First-principles data

| Formula | System | Functional | Remark | Result |
|---|---|---|---|---|
| Cmcm InVO4(010) on R-3m Al4C3(0001) | - | r2SCAN+rVV10 | - | work per unit area to separate the interface into two free surfaces 1.12 J/m2; minimum atom–atom distance between film and substrate 1.88 Å; interface dipole (ID) 2.59 eV |
| Ga substituting for Si at the interface between CaF2 and the Si(111) substrate | 0.49×10¹⁴ cm⁻² | r²SCAN | a nearly equal site gives another shift; includes band bending; an idealized interface; this method failed its lab check | dopant-induced potential step at the CaF2/Si interface (positive when CaF2 bands rise relative to Si) 0.31 eV |
| cubic CuBr(110) covered by tetragonal Si3Ge(112) [diamond structure (110)] | - | r2SCAN+rVV10 | - | reversible work per unit area to separate the interface into two free surfaces 1.20 J/m2; d_min across the interface 2.22 Å; interfacial dipole step Δ_dip 0.10 eV |
| K(110) on Sr-terminated SrHfO3(010) | - | r2SCAN+rVV10 with HSE06 band edges | - | n-type SBH 1.76 eV |
| tetragonal ZnGeP2(110)/tetragonal ZnSiAs2(110) heterojunction | - | r2SCAN+rVV10 | not checked against measurements | barrier height for holes going from the film to the substrate -0.18 eV; barrier height for electrons going from the substrate to the film -0.10 eV |
| SiC(110) (F-43m)/rhombohedral CaPdF6(12-32) heterojunction | - | r2SCAN+rVV10 with HSE06 band edges | - | barrier height for holes going from the film to the substrate 2.41 eV; barrier height for electrons going from the substrate to the film 0.20 eV |
| hexagonal TaSi2(0001) on top of cubic GeTe(111) | - | r2SCAN+rVV10 with HSE06 band edges | this method failed a lab check: a barrier's change between two metals on one substrate | n-type SBH 0.29 eV; p-type SBH -0.01 eV |
| P42/mnm MoO2(100) on P63mc AlN(11-20) | - | r2SCAN+rVV10 | this method failed a lab check: work of separation | work per unit area to separate the interface into two free surfaces 1.97 J/m2 |